crystal; space group; method; ħω_ph at 50% of cumulative ρ(77 K) [meV]
hexagonal As1 Ho1 Pt1; #194; r2SCAN; 8.0